First-principles data

r²SCAN + T-matrix and Boltzmann transport predicts that a Be-for-Ga substitution in indium gallium zinc oxide (space group R3m, no. 160) (ordered host, 1×10²⁰ defects per cm³ in charge state +1, excluding free-carrier scattering) (remark: this method missed its lab check on dopants that give free carriers; the defect's scattering is probably a little low; the real, disordered material conducts heat much less well) has a mode-averaged phonon-defect scattering rate at ν = 0.5 THz of 0.029 ns⁻¹, a mode-averaged phonon-defect scattering rate at ν = 1 THz of 0.46 ns⁻¹, a mode-averaged phonon-defect scattering rate at ν = 1.5 THz of 3.3 ns⁻¹, a mode-averaged phonon-defect scattering rate at ν = 2 THz of 54 ns⁻¹, a mode-averaged phonon-defect scattering rate at ν = 3 THz of 87 ns⁻¹ and a mode-averaged phonon-defect scattering rate at ν = 4 THz of 75 ns⁻¹.